DFT results

Crystal  Symmetry  Case  Theory  Remark  Result
TiPtGe2  Pmc21  -  DFT (r2SCAN)  -  a-axis lattice constant 3.481 Å; b lattice parameter 6.420 Å; unit-cell edge length c 5.977 Å; ρ_calc 9.652 g cm⁻³; average nearest-neighbour interatomic distance 2.549 Å; smallest interatomic separation 2.510 Å
Mo3ReS6Te2  Pmm2  neutral Te self-interstitial, 24-atom supercell  DFT (LDA)  -  density of states N(E) averaged over approximately E_F ± 0.4 eV 0.212 states/eV per atom
Sr3RhIn3Sn2  P31m  neutral missing In atom, 27-atom supercell  DFT (PBEsol)  doubtful: the average over energy may be far from the value at the Fermi level itself, and can even change the other way  density of states N(E) averaged over approximately E_F ± 0.4 eV 0.560 states/eV per atom
CaGa4  I4/mmm  (1 0 0)-oriented surface, film thickness 8.6 Å  hybrid DFT (HSE06)  -  density of states N(E) averaged over approximately E_F ± 0.2 eV 0.328 states/eV per atom
Cr2Se2ClI  Pmm2  -  HSEsol  -  magnetic moment per atom 1.00 μB per atom
Y3Sc3In2N8  P2/m  -  DSH  -  computed bandgap 2.02 eV
Ag2Al2S3O  C2  -  MACE-MPA-0 (machine-learned potential)  -  mean atomic volume 21.0 A^3/atom
GaAl2BP4  P3m1  (11-20)-oriented surface, film thickness 7.4 Å  DFT (PBEsol)  -  computed minimum direct band gap 1.377 eV